Task: estimate the r2SCAN result for Sc4RhAu2Ag in R-3m.
Answer: volume 18.8 Å^3/atom

Task: estimate the PBEsol result for tetragonal Zn₄SSePo₂ in I-42m, No. 121.
Answer: volume 25.5 Å^3/atom

Q: What does r2SCAN give for tetragonal Tl₂TcFCl₅ in I4mm, No. 107?
A: The volume is 25.2 Å^3/atom.

Q: What does PBEsol give for monoclinic Pt₂ZnSi in P2₁/m, No. 11?
A: The volume is 15.3 Å^3/atom.